{"formula": "β-Si3N4(0001), surface coverage 6.0 NH2 nm⁻² and 6.0 NH nm⁻²", "case": "reaction N-H* + Hf(NMe2)4 → N-Hf(NMe2)3* + HNMe2 (first ligand exchange), 1.50 nm² cell", "xc": "r2SCAN+rVV10", "net Bader charge of the reacting H atom at the saddle point [e]": 0.48, "net Bader charge of the reacting Hf atom at the saddle point [e]": 2.44}
{"formula": "methylated a-SiO2 slab modeling SiOCH, bearing 2.8 Si-CH3 groups and 1.4 OH groups per nm²", "case": "reaction O-H* + SiPh(OMe)3 → O-SiPh(OMe)2* + MeOH (SiPh(OMe)3 = trimethoxy(phenyl)silane), 1.45 nm² cell", "xc": "r2SCAN+rVV10", "remark": "one patch of a glass that a learned potential made; the slab may have a lower form", "net Bader charge of the reacting H atom at the TS [e]": 0.65, "net Bader charge of the reacting Si atom at the TS [e]": 3.21}
{"formula": "amorphous HfO2 with 6.7×10¹⁴ OH/cm²", "case": "reaction C5H13O3Si* + H* → C5H14O3Si at a full inhibitor layer of trimethoxy(propyl)silane (bound by Si(nPr)(OMe)3 + H* → SiC5H13O2* + CH4O; 2.5 per nm²), 1.19 nm² cell", "xc": "r2SCAN+rVV10", "remark": "one patch of a glass that a learned potential made", "net Bader charge of the reacting H atom at the TS [e]": 0.61}